- Y6Bi5Te (space group C2/m): r2SCAN+rVV10 Fermi-level density of states g(EF) in the presence of SOC 0.22 per eV per atom
- Fe2Pd4Pt (space group #71): DFT-r2SCAN Fermi-level density of states g(EF) in the presence of SOC 0.65 per eV per atom
- Ir2La3Pd2Sn4 (space group #71): DFT-r2SCAN Fermi-level density of states g(EF) in the presence of SOC 0.54 per eV per atom
- ordered YTe0.5S0.5 (space group #160): r2SCAN+rVV10 Fermi-level density of states g(EF) in the presence of SOC 0.08 per eV per atom
- PtSc3Zn2 (space group #164): DFT-r2SCAN Fermi-level density of states g(EF) in the presence of SOC 0.65 per eV per atom, cohesive energy with SOC 4.09 eV per atom
- FeGaIrMn (space group #216): DFT-r2SCAN Fermi-level density of states g(EF) in the presence of SOC 0.47 per eV per atom
- Mn2CoIr9 (space group P4/mmm): DFT-r2SCAN Fermi-level density of states g(EF) in the presence of SOC 0.81 per eV per atom, cohesive energy with SOC 5.87 eV per atom
- AlMg3Pt12 (space group #123): DFT-r2SCAN Fermi-level density of states g(EF) in the presence of SOC 0.88 per eV per atom, cohesive energy with SOC 5.02 eV per atom